DFT results

gaseous GeF4(AsH3); PBE0-D3(BJ); central-atom-to-ligand Ge-F distance 1.691 Å; central-atom-to-ligand Ge-As distance 3.521 Å; central Ge atomic charge from intrinsic atomic orbitals 2.01 e; Q_Bader of the central Ge 2.72 e